{"compound": "3C-CSi", "system": "substitutional Er on the C site", "method": "HSE06", "shortest Er–C separation, defect charge +1 [Å]": 2.44, "off-centre displacement of the Er atom at charge +1 [Å]": 0.92, "shortest Er–C separation, defect charge 0 [Å]": 2.44, "off-centre displacement of the Er atom at charge 0 [Å]": 0.90}
{"compound": "C", "space_group": "Fd-3m", "system": "substitutional Er", "method": "HSE06", "shortest Er–C separation, defect charge -1 [Å]": 1.94, "off-centre displacement of the Er atom at charge -1 [Å]": 0.10}